ordered CaSe0.8Te0.2 [No. 87], neutral point defect H_i, 30-atom cell, from the pure elements / GGA-PBEsol / defect formation enthalpy ΔH_f: 1.7 eV
ordered Ge0.75Si0.25 [No. 26], neutral point defect Si_Ge (site 3 of 3), 32-atom cell, Ge-rich / GGA-PBEsol / defect formation enthalpy ΔH_f: -0.1 eV
Au4Ga3Sn3 [No. 156], neutral point defect V_Sn (site 3 of 3), 40-atom cell, from the pure elements / PET-MAD-S 1.6 (machine-learned potential) / defect formation enthalpy ΔH_f: 0.9 eV
Rb2SiAs2 [No. 72], neutral point defect Si_i, 30-atom cell, from the pure elements / PET-OMat-S (machine-learned potential) / defect formation enthalpy ΔH_f: 1.7 eV
In8Te3Se3S2 [No. 6], neutral point defect In_Te (site 2 of 3), 32-atom cell, from the pure elements / BEEF-vdW (remark: doubtful: it includes the strain energy of another functional's geometry) / defect formation enthalpy ΔH_f: 2.0 eV
ScZr3N [Pm-3m], neutral Zr vacancy, 35-atom cell, from the pure elements / MACE-MPA-0 (machine-learned potential) / defect formation enthalpy ΔH_f: 3.1 eV
CaPd4Al6 [P-6m2], neutral Al vacancy (11-fold site), 33-atom cell, from the pure elements / PET-OMAD-S (machine-learned potential) / defect formation enthalpy ΔH_f: 2.2 eV
Ba4Rh2AuZn [No. 187], neutral point defect Zn_Au, 32-atom cell, from the pure elements / r2SCAN meta-GGA / defect formation enthalpy ΔH_f: 0.1 eV
TiNb2Zn6 [P6/mmm], neutral Ti-on-Nb antisite, 27-atom cell, from the pure elements / GGA-PBEsol / defect formation enthalpy ΔH_f: -0.5 eV
La2FePdO6 [No. 148], neutral point defect Fe_La, 30-atom cell, from the pure elements / GGA-PBEsol (remark: not the ground state) / defect formation enthalpy ΔH_f: 7.3 eV
La4GeAsS2 [No. 10], neutral point defect Ge_As, 32-atom cell, from the pure elements / DFT-LDA (remark: doubtful: it includes the strain energy of another functional's geometry) / defect formation enthalpy ΔH_f: 1.7 eV
TiIrCuAl [No. 216], neutral point defect Cu_Al, 32-atom cell, from the pure elements / PET-OMAD-S (machine-learned potential) / defect formation enthalpy ΔH_f: 1.4 eV